DFT results

a short-circuited Ir(111)/wurtzite Al0.86B0.14N(0001)/Ir(111) capacitor (8 cation planes thick, ordered alloy with zigzag chains of the rarer cation, fcc Ir strained to fit the film, abrupt single-domain model) was studied in LDA on r²SCAN+rVV10 geometries (remark: the same calculation in r2SCAN+rVV10 missed its lab check; includes any change in the interface's bonding), where its change in the electron barrier on polarization switching (pointing away from the electrode minus toward it) equals 0.64 eV.

a ferroelectric o-phase (Pca21) HfO2 (001) layer between two grounded Hf (0001) contacts (8 cation planes thick, hcp Hf strained to fit the film, abrupt single-domain model, polarization counted from cubic fluorite) was studied in RPBE on r²SCAN+rVV10 geometries (remark: the same calculation in r2SCAN+rVV10 missed its lab check; the electrode is strained by up to 5.6%; includes any change in the interface's bonding), where its change in the electron barrier on polarization switching (pointing away from the electrode minus toward it) equals -0.61 eV.

a short-circuited TiN(111)/Hf0.5Zr0.5O2(001)/TiN(111) capacitor with a polar Pca2_1 film and Ti-terminated electrodes (8 cation planes thick, ordered alloy, rock-salt TiN strained to fit the film, abrupt single-domain model, polarization counted from cubic fluorite, with 1/2 O added for each outermost cation at its top interface, at the bottom electrode) was studied in PBEsol with a finer k-mesh on r²SCAN+rVV10 geometries (remark: the same calculation in r2SCAN+rVV10 missed its lab check; electrons in the film probably pin an interface's barrier; includes any change in the interface's bonding), where its change in the electron barrier on polarization switching (pointing away from the electrode minus toward it) equals 0.38 eV.

Within TASK on r²SCAN+rVV10 geometries, a shorted capacitor of wurtzite Al0.86Sc0.14N (0001) between W-ended WN(0001) electrodes (8 cation planes thick, ordered alloy with zigzag chains of the rarer cation, NiAs-type WN strained to fit the film, abrupt single-domain model) (remark: the same calculation in r2SCAN+rVV10 missed its lab check; includes any change in the interface's bonding) is found to have a change in the electron barrier on polarization switching (pointing away from the electrode minus toward it) of -0.81 eV.

a shorted capacitor of wurtzite Ga0.67Sc0.33N (0001) between CoAl(110) electrodes (8 cation planes thick, ordered alloy with zigzag chains of the rarer cation, CsCl-type CoAl strained to fit the film, abrupt single-domain model) was studied in PBEsol with a finer k-mesh on r²SCAN+rVV10 geometries (remark: the same calculation in r2SCAN+rVV10 missed its lab check; the electrode is strained by up to 6.6%; includes any change in the interface's bonding), where its change in the electron barrier on polarization switching (pointing away from the electrode minus toward it) equals -0.65 eV.

a shorted capacitor of polar (Pca21) ZrO2 (001) between Al(111) electrodes (8 cation planes thick, fcc Al strained to fit the film, abrupt single-domain model, polarization counted from cubic fluorite) was studied in RPBE on r²SCAN+rVV10 geometries (remark: the same calculation in r2SCAN+rVV10 missed its lab check; the electrode is strained by up to 6.5%; includes any change in the interface's bonding), where its change in the electron barrier on polarization switching (pointing away from the electrode minus toward it) equals -0.23 eV.

Within PBEsol on r²SCAN+rVV10 geometries, a ferroelectric o-phase (Pca21) Hf0.5Zr0.5O2 (001) layer between two grounded Mo (110) contacts (10 cation planes thick, ordered alloy, bcc Mo strained to fit the film, abrupt single-domain model, polarization counted from cubic fluorite) (remark: the same calculation in r2SCAN+rVV10 missed its lab check; includes any change in the interface's bonding) is found to have a change in the electron barrier on polarization switching (pointing away from the electrode minus toward it) of 0.11 eV.

a short-circuited Mo(110)/wurtzite Al0.67Sc0.33N(0001)/Mo(110) capacitor (8 cation planes thick, ordered alloy with zigzag chains of the rarer cation, bcc Mo strained to fit the film, abrupt single-domain model, with Pt in place of the metal of the electrode's first plane at its top interface, at the top electrode) was studied in RPBE on r²SCAN+rVV10 geometries (remark: the same calculation in r2SCAN+rVV10 missed its lab check; an electrode reconstructed; includes any change in the interface's bonding), where its change in the electron barrier on polarization switching (pointing away from the electrode minus toward it) equals 0.22 eV.

Within r²SCAN+rVV10, a ferroelectric o-phase (Pca21) Hf0.5Zr0.5O2 (001) layer between two grounded W (110) contacts (8 cation planes thick, ordered alloy, bcc W strained to fit the film, abrupt single-domain model, polarization counted from cubic fluorite, with 1/2 O removed and 1/2 F added for each outermost cation at its top interface, at the top electrode) (remark: this method missed its lab check; includes any change in the interface's bonding) is found to have a change in the electron barrier on polarization switching (pointing away from the electrode minus toward it) of -0.59 eV and an effective screening length of -0.043 Å.

a short-circuited Au(111)/wurtzite Ga0.67Sc0.33N(0001)/Au(111) capacitor (8 cation planes thick, ordered alloy with zigzag chains of the rarer cation, fcc Au strained to fit the film, abrupt single-domain model) was studied in LDA on r²SCAN+rVV10 geometries (remark: the same calculation in r2SCAN+rVV10 missed its lab check; includes any change in the interface's bonding), where its change in the electron barrier on polarization switching (pointing away from the electrode minus toward it) equals 0.50 eV.

Within LDA on r²SCAN+rVV10 geometries, a shorted capacitor of polar (Pca21) HfO2 (001) between N-ended NbN(111) electrodes (8 cation planes thick, rock-salt NbN strained to fit the film, abrupt single-domain model, polarization counted from cubic fluorite) (remark: the same calculation in r2SCAN+rVV10 missed its lab check; an electrode reconstructed; includes any change in the interface's bonding) is found to have a change in the electron barrier on polarization switching (pointing away from the electrode minus toward it) of -1.32 eV.

Within r²SCAN+rVV10, a ferroelectric o-phase (Pca21) ZrO2 (001) layer between two grounded W (110) contacts (8 cation planes thick, bcc W strained to fit the film, abrupt single-domain model, polarization counted from cubic fluorite, with 1/2 O removed and 1/2 N added for each outermost cation at its top interface, at the bottom electrode) (remark: this method missed its lab check; includes any change in the interface's bonding) is found to have a change in the electron barrier on polarization switching (pointing away from the electrode minus toward it) of -0.36 eV and an effective screening length of -0.029 Å.